Calculated properties

* amorphous In-Ga-Zn-O (In:Ga:Zn = 2:1:3), O atom (bonded to 2 In and 2 Zn; 3.08 Å from the defect) at an O vacancy holding one H (charge -1; as H on metal; the missing O was bonded to 2 In and 2 Zn; nearest metals Zn at 1.5 Å, In at 1.7 Å, Zn at 2.1 Å, In at 2.5 Å and In at 3.5 Å): r²SCAN (remark: not checked against measurements; a learned potential made the glass; it may ionize in a larger cell; metals trap two of the electrons, and in HSE06 such forms are almost never as stable as charge +1; without the cell's charged background, about 0.2 eV higher per unit of positive charge; with the core hole its sign may differ) initial-state O 1s binding-energy shift (relative to its element's mean in the defect-free film) -0.29 eV, initial-state O 1s binding-energy shift (relative to the same atom without the defect) -0.08 eV